Calculated properties

| Formula | Case | Theory | Remark | Core-level Al 2p3/2 binding-energy shift (relative to the substrate's own line) [eV] |
|---|---|---|---|---|
| AlN(0001) with 0.75 F per top-layer Al atom | surface Al atom (bonded to F and 3 N; 1.7 Å below the adsorbate-free surface's top heavy atom; one of 2 alike) beside reacted InMe3 (split into C2H6In (on Al and F) and CH3 (on Al)), coverage 1.00 × 10¹⁴ cm⁻² | PBEsol ΔSCF on r²SCAN+rVV10 geometries | its lab check passed, but had no case like this; the slab has an unscreened polarization field; the slab's own field lowers the top's lines by roughly 0.55 eV against the substrate's; other products may be lower | -0.51 |